Calculated properties

crystal & space group & system & functional & magnetic moment [μB/atom] \\
\hline
CoGeTi & P-62m, hexagonal & biaxial ε∥ = +2.4%, (0001) plane & GGA-PBEsol & 0.16 \\